Formula & Space group & System & Theory & Result & experiment \\
\hline
BaCaV2O7 & Pnma & (101) surface, ending in 2 O over Ca & DFT (r2SCAN) & energy of occupied surface states above the valence band maximum 1.22 eV; energy of the lowest unoccupied surface state below the CBM 0.16 eV; mean tensile surface stress (τ$_{11}$ + τ$_{22}$)/2 -0.1 N/m & - \\
orthorhombic Gd$_3$GaO$_6$ & Cmc2$_1$ & - & DFT (r2SCAN) & energy above hull (E$_{hull}$) 0.0 meV/atom; atomisation energy per atom 6.54 eV/atom; density ρ 7.64 g/cm^3 & - \\
CuAu-I InAlAs$_2$ & - & hydrogen at an interstitial site & DD-RSH-CAM & (+1/-1) thermodynamic transition level above the valence band edge 1.01 eV; (+1/-1) thermodynamic transition level below the conduction band edge 0.67 eV & - \\
Y2WO6 & P212121 & (011) surface, ending in half a plane of O over O & DFT (r2SCAN) & surface formation energy 1.3 J m-2 & - \\
monoclinic Hg(NO$_3$)(OH) (mercury(II) hydroxide nitrate) & P2$_1$/c & oxygen-site fluorine, reduced coordinates (0.11, 0.63, 0.9), position 4e & hybrid DFT (HSE06) & (+1/-1) thermodynamic transition level above the valence band edge 2.51 eV; (+1/-1) thermodynamic transition level below the conduction band edge 1.28 eV & - \\
GdTa$_x$Nb$_{1-x}$O$_4$ (x = 0.125) & C2/c & random-alloy phase & hybrid DFT (HSE06) & computed energy band gap 5.3 eV & - \\
hexagonal BaPd$_3$Cu$_2$ & P6/mmm & (0001) slab, a half-occupied layer of BaCu$_2$ termination above 3 Pd & DFT (r2SCAN) & surface formation energy 1.5 J m-2 & - \\
CaFe2O4-type strontium indium oxide & - & (001) slab, O termination above O and Sr, from the bulk band edges & hybrid DFT (HSE06) & ionisation energy 6.7 eV & - \\
zinc-blende indium monophosphide & F-43m & aluminum at an interstitial site & r2SCAN+rVV10 with HSE06 band edges & (+3/+2) thermodynamic transition level above the valence band edge 0.71 eV; (+3/+2) thermodynamic transition level below the conduction band edge 0.71 eV; (+2/+1) thermodynamic transition level above the valence band edge 1.10 eV; (+2/+1) thermodynamic transition level below the conduction band edge 0.31 eV; (+1/0) thermodynamic transition level above the valence band edge 1.41 eV; (+1/0) thermodynamic transition level below the conduction band edge 0.01 eV & - \\
(Ag$_x$Cu$_{1-x}$)$_2$ZnSnS$_4$ (x = 0.7335) & I-42m & random-alloy phase & DFT (r2SCAN) & average Ag–S nearest-neighbor distance 2.53 Å; average Cu–S nearest-neighbor distance 2.32 Å & - \\
SiC & P3m1 & P on C's site, site 1a at 0 0 0.55 & hybrid DFT (HSE06) & (+1/0) thermodynamic transition level above the valence band edge 2.58 eV; (+1/0) thermodynamic transition level below the conduction band edge 0.05 eV & SiC (4H, P63mc): defect level below the conduction band = 93 meV (for P, 300 K, donor, cubic site); SiC (6H, P63mc): defect level below the conduction band = 0.135 eV (for P, donor, deeper of two levels) \\
monoclinic Ga$_2$O$_3$ (gallium sesquioxide) & C2/m & argon diffusing interstitially, β-phase, neutral & hybrid DFT (HSE06) & migration energy along [0 1 0] 0.31 eV & - \\